With r²SCAN, we obtain for the (110) surface of HfTiTaPd [P4mm] (11.4 Å film) an electron work function of 4.13 eV.
With optPBE-vdW, we obtain for S substituting for Se (site 1 of 8) in a sheet of Hf3Ti2Se8Te2 (1 in 16) an electron work function of 5.31 eV.
With rVV10, we obtain for a sheet of NbW4S8Se2 [Cm] (1 layer) an electron work function of 5.72 eV.
With HSE06, we obtain for LaCo₂Zn₅(010) [Immm] (3.6 Å film) an electron work function of 3.74 eV.
With TASK, we obtain for the (001) surface of MnRu3 [Pmmn] (9.2 Å film) an electron work function of 4.20 eV.
With r²SCAN, we obtain for the (111) surface of Y3Al [Pm-3m] (10.9 Å film) an electron work function of 3.48 eV.
Calculations on CaRuGa₂(100) [Pnma] (3.7 Å film) with HSE06 yield an electron work function of 3.86 eV.
Calculations on the neutral sulfur vacancy (next to 1 Sn and 2 Ta) in a sheet of TiSn₂TaS₈ (36-atom cell) with TASK (remark: doubtful) yield an electron work function of 5.34 eV.
With r²SCAN+D3(BJ)-ATM, we obtain for Sb substituting for Se (site 2 of 10) in a sheet of Hf3ZrTiSe10 (1 in 20) (remark: doubtful) an electron work function of 5.58 eV.
Calculations on V₅Mo(010) [C2/m] (8.5 Å film) with optB88-vdW yield an electron work function of 4.77 eV.
With HSE06, we obtain for V₅Mo₃(110) [P4/mmm] (4.3 Å film) an electron work function of 4.59 eV.
With vdW-DF3-opt1, we obtain for a (110) film of RhNiCuGa (about 8 Å thick, with Au for the outermost Cu) an electron work function of 5.30 eV.
With LDA, we obtain for the (110) surface of MgPdAuZn [F-43m] (6.6 Å film) an electron work function of 4.63 eV.
Calculations on Ag₂TeI₄(100) [I4/m] (4.0 Å film) with WC yield an electron work function of 5.54 eV.
Calculations on Au₆Cu₇(101̄1) [R3̄m] (4.2 Å film) with LDA yield an electron work function of 5.23 eV.
With GGA-PBEsol, we obtain for the (11-20) surface of Sc2TeS [P63/mmc] (7.6 Å film) an electron work function of 3.44 eV.
Calculations on the (001) surface of SrIr4In6 [I-42m] (10.0 Å film) with optB88-vdW yield an electron work function of 4.11 eV.
Calculations on KNaEuNbO₅(100) [P4/nmm] (8.5 Å film) with GGA-PBEsol yield an electron work function of 3.38 eV.
With vdW-DF2, we obtain for an ultrathin sheet of Nb₃WSe₈ [Cm] (1 layer) an electron work function of 5.80 eV.
Calculations on Ti₂Ni₂GeSi(010) [Pmc2₁] (14.0 Å film) with r²SCAN+rVV10 yield an electron work function of 4.01 eV.
With HSE06, we obtain for Ta₈Mo(101) [I4/mmm] (12.3 Å film) an electron work function of 3.82 eV.
With r²SCAN, we obtain for the (100) surface of YCo2Ge2 [P4/nmm] (6.0 Å film) an electron work function of 4.05 eV.
Calculations on TaNb₂Al₉(100) [C2/m] (8.5 Å film) with r²SCAN yield an electron work function of 4.17 eV.
With r²SCAN+SOC, we obtain for TaMo(110) [Pmmm] (11.7 Å film) an electron work function of 4.02 eV.
With HSE03, we obtain for a neutral Te-on-I antisite in a sheet of CoTeI (36-atom cell) (remark: doubtful: this k-mesh is coarse for a metal) an electron work function of 5.73 eV.
With MS-PBEl, we obtain for YPt₂Al(112̄0) [R3̄m] (8.7 Å film) an electron work function of 4.20 eV.
With HSE06, we obtain for a (001) thin film of Ca₈Mg₂Rh (about 13 Å thick (on the ordered crystal's own axes), with Li for the outermost Ca) an electron work function of 3.02 eV.
Calculations on a (100) thin film of CaPdNiP₂ (about 8 Å thick) with WC yield an electron work function of 3.67 eV.
Calculations on ScZrSi(100) [P4/nmm] (16.0 Å film) with WC yield an electron work function of 2.77 eV.
Calculations on CaZn₃Ge₂(100) [C2/m] (21.5 Å film) with r²SCAN yield an electron work function of 4.19 eV.
With GGA-PBEsol, we obtain for Ba₃Ga₂(110) [C2/c] (12.3 Å film) an electron work function of 2.35 eV.
Calculations on Sr₆Pt₂Au(101̄0) [P3̄1m] (12.9 Å film) with r²SCAN+rVV10 yield an electron work function of 2.75 eV.